GGA-PBEsol run on Ca6SeTe3S2 (space group C2) finished: E_f = -1.86 eV per atom
LDA run on C₅Si₃Ti₂ (space group P3m1) (remark: doubtful: it includes the strain energy of another functional's geometry) finished: E_f = -0.14 eV per atom
r²SCAN run on Au₂Bi₂Cs₃K (space group Pm) finished: E_f = -0.54 eV per atom
AM05 run on La₂Sc (space group C2/c) (remark: doubtful: it includes the strain energy of another functional's geometry) finished: E_f = 0.07 eV per atom
MACE-MPA-0 (machine-learned potential) run on Ga₅IrLa (space group P4/mmm) finished: E_f = -0.57 eV per atom
HSE run on CuGaHg₂SSe₃ (space group P1) (remark: doubtful: it includes the strain energy of another functional's geometry) finished: E_f = -0.46 eV per atom
GGA-PBEsol run on As₂Bi₄GaIn₅ (space group C2) finished: E_f = 0.00 eV per atom
HSE run on AuNi₂ (space group I4/mmm) (remark: doubtful: it relaxed to a cell whose proportions differ from the given one's by over 8%) finished: E_f = 0.05 eV per atom
mBEEF run on In₅IrZr (space group P4/mmm) (remark: doubtful: it includes the strain energy of another functional's geometry) finished: E_f = -0.31 eV per atom
HSE run on Re₄S₄SeTe₃ (space group R3m) finished: E_f = -0.49 eV per atom
LAK run on Y2InCu3 (space group P4mm) (remark: doubtful: it includes the strain energy of another functional's geometry) finished: E_f = -0.16 eV per atom
LDA run on RhSiZr (space group Pnma) (remark: doubtful: it includes the strain energy of another functional's geometry) finished: E_f = -1.16 eV per atom
r2SCAN+SOC run on Zr2BC (space group Amm2) finished: E_f = -0.55 eV per atom
LDA run on OS₂Sc₂ (space group Cmc2₁) (remark: doubtful: it includes the strain energy of another functional's geometry) finished: E_f = -2.78 eV per atom
WC run on CN₄V₂W₃ (space group P3m1) (remark: doubtful: it includes the strain energy of another functional's geometry) finished: E_f = -0.75 eV per atom
SevenNet-0 (machine-learned potential) run on CdHg₃S₃Se (space group R3m) finished: E_f = -0.27 eV per atom
vdW-DF3-opt2 run on BaGeSi (space group P6̄m2) finished: E_f = -0.44 eV per atom
GGA-PBEsol run on Cd₂MgTe₆Zn₃ (space group Cm) finished: E_f = -0.45 eV per atom
LDA run on Al₄Si (space group I4/m) finished: E_f = 0.06 eV per atom
r²SCAN run on HfMoPtZr (space group P4mm) finished: E_f = -0.65 eV per atom
rev-vdW-DF2 run on InS (space group R-3m) finished: E_f = -0.60 eV per atom [experimental value: InS (Pnnm): formation enthalpy = -32 kcal/mol, or -0.694 eV/atom (298 K)]
r2SCAN+D3(BJ) run on CaCu₂GaGe (space group I4mm) finished: E_f = -0.38 eV per atom
r2SCAN+SOC run on In3GaP4 (space group P-4m2) finished: E_f = -0.39 eV per atom
GGA-PBEsol run on Ba₂H₄Pt (space group I4/mmm) finished: E_f = -0.59 eV per atom